{"compound": "YSiNO2", "space_group": "Imma", "method": "DFT-HSE06", "calculated direct gap Eg,dir [eV]": 3.806}
{"compound": "O3-NaCoO2", "space_group": "R-3m", "system": "+1% uniaxial strain along [1-100]", "method": "GW (G0W0@PBEsol)", "calculated direct gap Eg,dir [eV]": 1.768}
{"compound": "In₄BNP₄", "space_group": "R3m, No. 160", "system": "uniaxial [0001] strain of -3.6%", "method": "DFT-HSE06", "calculated direct gap Eg,dir [eV]": 0.445}
{"compound": "CH₂ClI", "space_group": "Pna2₁, No. 33", "system": "under an applied pressure of 4 GPa", "method": "r2SCAN+D3(BJ)", "calculated direct gap Eg,dir [eV]": 3.182}